Computed values

- Cr2RuN (R3m): r2SCAN meta-GGA Cr 3d PDOS at E_F (states/eV/Cr atom) 0.74, Ru 4d PDOS at E_F (states/eV/Ru atom) 0.71, N 2p PDOS at E_F (states/eV/N atom) 0.13
- CoZn (P4/nmm): r2SCAN meta-GGA Co 3d PDOS at E_F (states/eV/Co atom) 0.92, Zn 3d PDOS at E_F (states/eV/Zn atom) 0.010
- Ti4Ge2CN (P-3m1): r2SCAN meta-GGA Ti 3d PDOS at E_F (states/eV/Ti atom) 0.65, Ge 4s PDOS at E_F (states/eV/Ge atom) 0.015, Ge 4p PDOS at E_F (states/eV/Ge atom) 0.20, C 2p PDOS at E_F (states/eV/C atom) 0.036, N 2p PDOS at E_F (states/eV/N atom) 0.054
- Sr2Au3Zn4Ga (P-4m2): r2SCAN meta-GGA Sr 4d PDOS at E_F (states/eV/Sr atom) 0.68, Au 5d PDOS at E_F (states/eV/Au atom) 0.065, Zn 3d PDOS at E_F (states/eV/Zn atom) 0.008, Ga 4s PDOS at E_F (states/eV/Ga atom) 0.064, Ga 4p PDOS at E_F (states/eV/Ga atom) 0.64
- Ag2Zn3Al (C2/m): r2SCAN meta-GGA Ag 4d PDOS at E_F (states/eV/Ag atom) 0.041, Zn 3d PDOS at E_F (states/eV/Zn atom) 0.006, Al 3p PDOS at E_F (states/eV/Al atom) 0.35
- SmRh6Ge4 (P-6m2): r2SCAN meta-GGA Sm 5d PDOS at E_F (states/eV/Sm atom) 0.33, Rh 4d PDOS at E_F (states/eV/Rh atom) 0.43, Ge 4s PDOS at E_F (states/eV/Ge atom) 0.046, Ge 4p PDOS at E_F (states/eV/Ge atom) 0.14
- Hf4Ga3 (P6/mmm): r2SCAN meta-GGA Hf 5d PDOS at E_F (states/eV/Hf atom) 0.38, Ga 4s PDOS at E_F (states/eV/Ga atom) 0.009, Ga 4p PDOS at E_F (states/eV/Ga atom) 0.077
- Nd3MnBi5 (P63/mcm): r2SCAN+rVV10 Nd 5d PDOS at E_F (states/eV/Nd atom) 0.32, Mn 3d PDOS at E_F (states/eV/Mn atom) 0.19, Bi 6s PDOS at E_F (states/eV/Bi atom) 0.014, Bi 6p PDOS at E_F (states/eV/Bi atom) 0.39
- ScMg4Zr2 (I4/mmm): r2SCAN meta-GGA Sc 3d PDOS at E_F (states/eV/Sc atom) 1.82, Zr 4d PDOS at E_F (states/eV/Zr atom) 1.10
- Sc3Ge5 (Fdd2): r2SCAN meta-GGA Sc 3d PDOS at E_F (states/eV/Sc atom) 0.56, Ge 4s PDOS at E_F (states/eV/Ge atom) 0.032, Ge 4p PDOS at E_F (states/eV/Ge atom) 0.15
- MgPtZn11 (C2/m): r2SCAN meta-GGA Pt 5d PDOS at E_F (states/eV/Pt atom) 0.17, Zn 3d PDOS at E_F (states/eV/Zn atom) 0.008
- Pt2ZnAl (P4/mmm): r2SCAN meta-GGA Pt 5d PDOS at E_F (states/eV/Pt atom) 0.16, Zn 3d PDOS at E_F (states/eV/Zn atom) 0.009, Al 3p PDOS at E_F (states/eV/Al atom) 0.28